Simulation summary

compound & symmetry & system & functional & remark & result \\
\hline
As$_7$Ga$_6$In & R3m & -2.4% biaxial strain parallel to (0001), zero out-of-plane strain & PBEsol & - & energy relative to the unstrained cell 15.25 meV/atom; mean in-plane stress, positive in tension -4.438 GPa \\
TiCo2Sn & P4/mmm & +0.5% biaxial strain in the (001) plane & MACE-MPA-0 (machine-learned potential) & - & energy relative to the unstrained cell 0.574 meV/atom; mean in-plane stress, positive in tension 1.302 GPa \\
C$_6$H$_{11}$NO$_5$ & P1 & +0.5% axial strain in the [010] direction & rVV10 & - & energy relative to the unstrained cell 0.026 meV/atom; uniaxial stress, positive in tension 0.207 GPa \\
Ca$_2$Ga$_2$O$_5$ & Ima2 & +2% biaxial strain parallel to (001), zero out-of-plane strain & PBEsol & - & energy relative to the unstrained cell 9.094 meV/atom; mean in-plane stress, positive in tension 6.140 GPa \\
CaAgSb & Pnma & +1.5% biaxial strain in the (001) plane & PET-OMAD-S (machine-learned potential) & - & energy relative to the unstrained cell 2.565 meV/atom; mean in-plane stress, positive in tension 1.103 GPa \\
Co$_2$Fe$_3$Mn$_2$Pt & C2/m & under uniaxial strain of +3.6% in the [001] direction, other dimensions fixed & PET-OMat-S (machine-learned potential) & - & energy relative to the unstrained cell 9.867 meV/atom; uniaxial stress, positive in tension 6.945 GPa \\
CuNi$_5$ & P-6m2 & (0001) biaxial strain, ε = -0.75% & LDA & - & energy relative to the unstrained cell 1.428 meV/atom; mean in-plane stress, positive in tension -3.652 GPa \\
wurtzite InP & P6$_3$mc & (10-10) biaxial strain, ε = -0.8% & Vashishta (force field) & - & energy relative to the unstrained cell 1.246 meV/atom; mean in-plane stress, positive in tension -0.919 GPa \\
LiS$_3$Ta & Pnma & +3% biaxial strain parallel to (010), zero out-of-plane strain & PET-OMAD-S (machine-learned potential) & doubtful: the cell's symmetry or starting geometry may have kept it from a lower structure & energy relative to the unstrained cell 24.58 meV/atom; mean in-plane stress, positive in tension -0.465 GPa \\
Mo$_2$W$_3$ & Fmmm & +1.5% axial strain in the [001] direction & r²SCAN & doubtful & energy relative to the unstrained cell 3.953 meV/atom \\
Cd$_2$Cu$_4$HfS$_8$Sn & Amm2 & +0.8% axial strain in the [100] direction & r²SCAN & - & energy relative to the unstrained cell 0.268 meV/atom; uniaxial stress, positive in tension 0.573 GPa \\
Al$_2$BiIn$_8$P$_8$Sb & Pm & (010) biaxial strain, ε = -1% & vdW-DF2 & - & energy relative to the unstrained cell 1.425 meV/atom; mean in-plane stress, positive in tension -0.779 GPa \\
BeCd$_3$S$_4$ & I-42m & -1% axial strain in the [110] direction & PET-OMAD-S (machine-learned potential) & - & energy relative to the unstrained cell 0.501 meV/atom; uniaxial stress, positive in tension -0.728 GPa \\
MoNbS$_4$ & - & freestanding sheet, +2% in-plane biaxial strain & SevenNet-l3i5 (machine-learned potential) & - & energy relative to the unstrained cell 10.72 meV/atom; mean in-plane stress, positive in tension 2.701 N/m \\
Sb2STe2 & P2/m & +2% uniaxial strain along [010], other dimensions held & PET-MAD-S 1.6+D3(BJ) (machine-learned potential) & - & energy relative to the unstrained cell 2.644 meV/atom; uniaxial stress, positive in tension 1.381 GPa \\
S$_3$Se$_2$Zn$_5$ & R3m & -1.5% axial strain in the [0001] direction & MACE-MPA-0+D3(BJ) (machine-learned potential) & - & energy relative to the unstrained cell 1.651 meV/atom; uniaxial stress, positive in tension -1.686 GPa \\
Ir$_6$MoNb & P-6m2 & under uniaxial strain of +2.4% in the [1-100] direction, other dimensions fixed & PBEsol & - & energy relative to the unstrained cell 15.45 meV/atom; uniaxial stress, positive in tension 14.06 GPa \\
O$_3$PbZr & P2$_1$/m & +1.2% axial strain in the [010] direction & PET-OMAD-S (machine-learned potential) & - & energy relative to the unstrained cell 0.770 meV/atom; uniaxial stress, positive in tension 1.572 GPa \\
Mg$_3$Nb$_6$O$_{11}$ & P-3m1 & (10-10) biaxial strain, ε = -0.75% & PET-OMat-S (machine-learned potential) & - & energy relative to the unstrained cell 1.352 meV/atom; mean in-plane stress, positive in tension -2.415 GPa \\
CuIn$_3$Lu$_4$ & P4/mmm & (001) biaxial strain, ε = +2.4% & PET-MAD-S 1.6 (machine-learned potential) & - & energy relative to the unstrained cell 7.391 meV/atom; mean in-plane stress, positive in tension 1.980 GPa \\
AsO$_4$Sm & I4$_1$/a & +1.6% biaxial strain parallel to (001), zero out-of-plane strain & PET-OMat-S (machine-learned potential) & - & energy relative to the unstrained cell 6.756 meV/atom; mean in-plane stress, positive in tension 5.122 GPa \\
Ba2ZrS2Te2 & I4/mmm & +1.5% uniaxial strain along [001] & SevenNet-0 (machine-learned potential) & - & energy relative to the unstrained cell 0.869 meV/atom; uniaxial stress, positive in tension 0.556 GPa \\
As$_5$BGa$_2$In$_2$ & Cm & +1% axial strain in the [100] direction & PBEsol & - & energy relative to the unstrained cell 0.833 meV/atom; uniaxial stress, positive in tension 1.204 GPa \\
C$_3$H$_6$N$_8$ & P-1 & (001) biaxial strain, ε = -1% & r2SCAN+D3(BJ) & - & energy relative to the unstrained cell 0.236 meV/atom; mean in-plane stress, positive in tension -0.428 GPa \\